| formula | space group | system | method | remark | result | experiment |
|---|---|---|---|---|---|---|
| HfSi2C3 | P63mc | - | SevenNet-0 (machine-learned potential) | - | ΔH_f -0.2 eV/atom | - |
| PdFe | Pm-3m, #221 | - | DFT-r2SCAN | not the ground state | magnetic moment 1.8 μB/atom | PdFe (disordered fcc, Fm-3m): saturation moment per atom 1.5 μB (298 K, atomically disordered) |
| ZrPtSe4 | P-3m1, #164 | - | GFN1-xTB (tight binding) | doubtful: it relaxed to a cell whose proportions differ from the given one's by over 8% | density of states within about 0.2 eV of the Fermi energy 0.383 states/eV per atom | - |
| FeCoPdNi | Pmmm, #47 | - | EAM (force field) | - | mean atomic volume 12 Å³ per atom | - |
| Fe | I4/mmm, #139 | +2% (001) biaxial strain | SCAN | - | density of states within about 0.4 eV of the Fermi energy 1.170 states/eV per atom; largest local magnetic moment (spin contribution) 2.446 μ_B | unstrained Fe (γ (fcc)): ordered moment 0.7 μB (for Fe, precipitates in fcc copper, 1.5-4.6 K, neutron diffraction) |
| GaB3N2P2 | Cm, #8 | - | r²SCAN+D3(BJ) | - | mean first-shell distance ⟨R⟩ for the Ga site 1.909 Å | - |
| Au2CuSn | F-43m, #216 | at 1.5 GPa | DFT-r2SCAN | - | density of states within about 0.2 eV of the Fermi energy 0.232 states/eV per atom; average Fermi velocity 10.82 10⁵ m/s | - |
| TiAl | Pmm2, #25 | - | PET-OMat-S (machine-learned potential) | - | relative energy E_rel (reference: Pmmm ordering) -28.59 meV/atom | - |
| TlGaTe2 | R-3m | - | revPBE+D3 | - | density of states within about 0.2 eV of the Fermi energy 0.336 states/eV per atom | - |
| ordered Mg0.5Cd0.5Se0.75Te0.25 | P3m1, #156 | under biaxial strain of +3.6% in the (0001) plane, other dimensions fixed | PBE0 | - | computed minimum direct energy gap 2.372 eV | - |
| Ni8Ge5Si3 | Pm | +4.5% shear strain between [100] and [010] | DFT (LDA) | - | density of states within about 0.4 eV of the Fermi energy 0.320 states/eV per atom | - |
| InGa4BN6 | P3m1 | - | DFT (LDA) | - | computed electronic band gap 0.9 eV | - |
| BaGe2P2 | I4/mmm, #139 | - | PW91 | - | density of states within about 0.2 eV of the Fermi energy 0.387 states/eV per atom | - |
| Ti2W5 | Fmmm, #69 | +2% uniaxial deformation along [100], cell otherwise fixed | DFT-PBEsol | - | density of states within about 0.2 eV of the Fermi energy 0.864 states/eV per atom; energy relative to the unstrained structure 7.715 meV/atom; σ (uniaxial, tension positive) 7.894 GPa | - |
| NbMo5 | Cmmm, #65 | -1% (001) biaxial strain | DFT-PBEsol | - | longest Mo–neighbour distance in the first coordination sphere 3.204 Å; (001) out-of-plane strain 0.934 % | - |
| ScInYGaN4 | P2/m, #10 | - | DFT-PBE | doubtful: the gap is so narrow that the bands may be inverted | hole conductivity effective mass (directional harmonic mean) 0.521 m0 | - |